tetragonal Mo₂V₃ (space group I4/mmm), at the lattice parameters of Ti₃Mo₂; PBEsol; phonon-limited basal-plane resistivity at 300 K: 16.62 μΩ cm; phonon-limited resistivity along the c axis at 300 K: 24.70 μΩ cm; e-ph coupling constant: 0.674; average distance an electron travels between collisions at 300 K: 4.124 nm
trigonal MoTa₃Ge₂C₂ (space group P3m1); r²SCAN; phonon-limited basal-plane resistivity at 300 K: 33.14 μΩ cm; phonon-limited resistivity along the c axis at 300 K: 34.57 μΩ cm; e-ph coupling constant: 0.576; average distance an electron travels between collisions at 300 K: 4.885 nm
tetragonal AlPd₂HfSr (space group I4̄m2); r²SCAN (remark: doubtful); phonon-limited basal-plane resistivity at 300 K: 57.82 μΩ cm; phonon-limited resistivity along the c axis at 300 K: 96.58 μΩ cm; e-ph coupling constant: 0.774; average distance an electron travels between collisions at 300 K: 2.413 nm
hexagonal Ru₃Mo (space group P6₃/mmc); r²SCAN; phonon-limited basal-plane resistivity at 300 K: 29.80 μΩ cm; phonon-limited resistivity along the c axis at 300 K: 15.27 μΩ cm; e-ph coupling constant: 0.783; average distance an electron travels between collisions at 300 K: 3.701 nm
hexagonal Zn₃Au₂La (space group P6/mmm), at the lattice parameters of LaRh₂Zn₃; PBEsol; phonon-limited basal-plane resistivity at 300 K: 32.10 μΩ cm; phonon-limited resistivity along the c axis at 300 K: 16.14 μΩ cm; e-ph coupling constant: 0.817; average distance an electron travels between collisions at 300 K: 5.424 nm
cubic Na (sodium) (space group Im3̄m), -2.25% biaxial strain parallel to (111); r²SCAN; phonon-limited basal-plane resistivity at 300 K: 2.816 μΩ cm; phonon-limited resistivity along the c axis at 300 K: 3.045 μΩ cm; e-ph coupling constant: 0.167; average distance an electron travels between collisions at 300 K: 48.66 nm; vs experimental value: unstrained Na (Im-3m): resistivity 4.2 μΩ cm (273 K, printed as conductivity), electron–phonon coupling constant 0.16 (empirical, from tunnelling, Tc and specific heat); unstrained Na (bcc, Im-3m): resistivity 4.75 μΩ cm
tetragonal InAg₃ (space group I4/mmm); r²SCAN; phonon-limited basal-plane resistivity at 300 K: 5.216 μΩ cm; phonon-limited resistivity along the c axis at 300 K: 5.398 μΩ cm; e-ph coupling constant: 0.335; average distance an electron travels between collisions at 300 K: 18.26 nm
rhombohedral Ti₂NSb (space group R3m); r²SCAN; phonon-limited basal-plane resistivity at 300 K: 20.52 μΩ cm; phonon-limited resistivity along the c axis at 300 K: 28.07 μΩ cm; e-ph coupling constant: 0.457; average distance an electron travels between collisions at 300 K: 5.809 nm